Calculated properties

When a defect pair of a C substitutional on O and a F substitutional on O in m-ZrO2 (charge 0, spin 1/2, on the O site with 4 Zr at a mean 2.21 Å and the O site with 3 Zr at a mean 2.09 Å, about C1 symmetry, nucleus: Zr with 5 O at 2.09 to 2.17 Å, 1 F at 2.22 Å and 1 C at 2.24 Å, 2.24 Å from the atom with the most spin) is calculated with HSE06 (remark: this charge is never the stable one; the isotropic part lacks core polarization), the ⁹¹Zr dipolar hyperfine term T (A∥ = a_iso + 2T) is -12.7 MHz.